Formula, Space group, System, Functional, Result
VCoNi2Si5, Imm2, -, HISS, theoretical bandgap energy 0.00 eV
Ag3CuIn3, P63/mmc, "(10-11) surface, 7.6 Å film", r2SCAN+D3(BJ)-ATM, DOS near EF (about ±0.2 eV) 0.429 states/eV per atom
VW3Co4Ge4, Pm, -, DFT (r2SCAN), "DOS near EF (about ±0.4 eV) 0.661 states/eV per atom; energy of mixing ΔE_mix (reference states: VCoGe and WCoGe, both in space group Pnma) -8.122 meV per atom"
Si2CGe, Fmm2, "(100) slab, 7.0 Å film", hybrid DFT (HSE06), theoretical bandgap energy 1.32 eV